Simulation summary

crystal  space group  system  functional  remark  result
Bi_i in amorphous W64B20N16  -  relaxed from the largest voids, mean over sites  r²SCAN  a learned potential made the glass  electrons lost by Bi at the lowest-barrier hop's transition state (Bader analysis) 0.06 e; V_Bader(Bi) at the lowest-barrier saddle point 21.7 Å3; on-site magnetic moment of bismuth at the saddle point of the lowest-activation-energy hop 0 μ_B; nearest-neighbor distance of Bi at the saddle point of the lowest-barrier hop 2.48 Å
Bi single atom on a free-standing 1H-MoSe2 monolayer with a single O-for-Se substitution in the top Se layer  -  where it lands from above  r²SCAN+rVV10  -  Bader charge on the Bi atom 0.19 e; Hirshfeld spin population of Bi, N↑ − N↓ 2.46 μ_B; total spin magnetic moment 3 μ_B; r_min(Bi–O) 2.92 Å
Rh  Fm-3m  (111) cleavage through a layer of substitutional Bi on Rh sites, 4.0 Bi per nm² or 1 per 4 primitive cells of the plane, neutral cell, cut between atomic planes 2.19 Å apart, with Bi in the crystal before cleaving  r²SCAN  -  Bader charge on Bi 0.77 e; shortest bismuth-rhodium distance 2.687 Å; sheet-normal dilatation 0.22 Å
Al3Sc intermetallic  Pm-3m  point defect Bi_{Sc}  r²SCAN  -  Bader charge on Bi -0.66 e; μ(Bi) 0 μ_B; Ω_rel 15.7 Å3; shortest bismuth-aluminum distance 2.95 Å
tungsten nitride (WN)  Pm-3m  one excess Bi atom, having taken the site of one W, which it pushed off  r²SCAN  -  Bader charge on Bi 1.11 e; μ(Bi) 0 μ_B; Ω_rel 19.0 Å3; shortest bismuth-nitrogen distance 2.21 Å
Ta  Im-3m  Bi on Ta's site  r²SCAN  -  Bader charge on Bi -0.86 e; μ(Bi) 0 μ_B; Ω_rel 6.3 Å3; shortest bismuth-tantalum distance 2.98 Å
an extra Bi atom in amorphous Ru80P20  -  relaxed from the largest voids, mean over sites  r²SCAN  a learned potential made the glass  electrons lost by Bi at the lowest-barrier hop's transition state (Bader analysis) 0.48 e; V_Bader(Bi) at the lowest-barrier saddle point 18.8 Å3; on-site magnetic moment of bismuth at the saddle point of the lowest-activation-energy hop 0 μ_B; nearest-neighbor distance of Bi at the saddle point of the lowest-barrier hop 2.61 Å
amorphous Ru70Ta30 with one Ru atom replaced by Bi  -  mean over sites  r²SCAN  a learned potential made the glass  Bader charge on the Bi atom 0.04 e; Bader volume of Bi 19.1 Å3; Bi magmom 0 μ_B; nearest-neighbour distance from Bi 2.64 Å